Calculated properties

VTaO5 (space group P-1, No. 2) by DFT-r2SCAN → Ta2O5–V2O5 mixing energy (C2/c endmembers as reference) 21.26 meV per atom